an optimally tuned hybrid with spin-orbit coupling gives Bi3SbS6 (Pc) a computed VBM–CBM gap of 1.40 eV.
HSE06 hybrid DFT gives caesium pertechnetate (CsTcO₄) (Pbcn, orthorhombic) a computed VBM–CBM gap of 5.02 eV.
DD-r2SCANH with spin-orbit coupling predicts that Na₅InO₄ (Pmmn, orthorhombic) has a computed VBM–CBM gap of 5.04 eV.
HSE06 hybrid DFT predicts that TcTe₇S₄O₂₇F (P1, triclinic) has a computed VBM–CBM gap of 3.59 eV.
HSE06 hybrid DFT gives stibioclaudetite (SbAsO₃) a computed VBM–CBM gap of 4.50 eV.
HSE06 with spin-orbit coupling predicts that InAl₂Sb₃ (C222, orthorhombic) has a computed VBM–CBM gap of 1.36 eV.
HSE06 hybrid DFT predicts that Li3Ga5N6 (Cm) has a computed VBM–CBM gap of 2.84 eV.
HSE06 hybrid DFT predicts that Y2Bi12ScIrO24 (R-3) has a computed VBM–CBM gap of 2.97 eV.
r2SCAN meta-GGA predicts that Li₄CaIn₂GeTe₄S₄ (P4̄2m, tetragonal) has a computed VBM–CBM gap of 1.24 eV.
HSE06 hybrid DFT predicts that Ba₄Al₆O₁₂(O₂) (R3m, rhombohedral) has a computed VBM–CBM gap of 4.62 eV.
r2SCAN+U+rVV10 predicts that monoclinic copper monoxide has a computed VBM–CBM gap of 1.35 eV.
HSE06 hybrid DFT gives Na₂Ba₂YB₃N₆ (Fmmm, orthorhombic) a computed VBM–CBM gap of 2.88 eV.